At the HSE06 hybrid DFT level, TlYCu2F8 [I422] shows a sizes of the largest moments within atomic spheres (Cu) of 0.82 μB. At the HSE06 hybrid DFT level, Br6 Ni1 Zr1 [P-31m] shows a sizes of the largest moments within atomic spheres (Ni) of 1.62 μB. According to HSE06 hybrid DFT, YCo2CP [Cmcm] has a sizes of the largest moments within atomic spheres (Co) of 1.41 μB. According to HSE06 hybrid DFT, InWO4 [P21/c] has a sizes of the largest moments within atomic spheres (W) of 0.45 μB. According to HSE06 hybrid DFT, Ce1 N2 S1 Ta1 [P4mm] has a sizes of the largest moments within atomic spheres (Ce) of 0.92 μB. According to HSE06 hybrid DFT, Br5 Cs3 Fe1 [I4/mcm] has a sizes of the largest moments within atomic spheres (Fe) of 3.54 μB. At the HSE06 hybrid DFT level, CuC6O4N8H4 [P-1] shows a sizes of the largest moments within atomic spheres (Cu) of 0.75 μB. According to HSE06 hybrid DFT, MnSO₃·3H₂O [P2₁/c] has a sizes of the largest moments within atomic spheres (Mn) of 4.27 μB.